First-principles data

compound	space group	functional	remark	energy of mixing from Ti2V2Cu and Ti2V2Cr in the I4/mmm structure [meV/atom]
orthorhombic Ti6V6CrCu2	Fmmm, #69	r2SCAN+rVV10	doubtful: it includes the strain energy of another functional's geometry	1.184
orthorhombic Ti6V6Cr2Cu	Fmmm, #69	r2SCAN+rVV10	doubtful: it includes the strain energy of another functional's geometry	-33.88